First-principles data

1. Mg2TiGeO6 (space group R3): HSEsol (remark: doubtful: it includes the strain energy of another functional's geometry) MgTiO3–MgGeO3 mixing energy (R-3 endmembers as reference) 25.98 meV atom⁻¹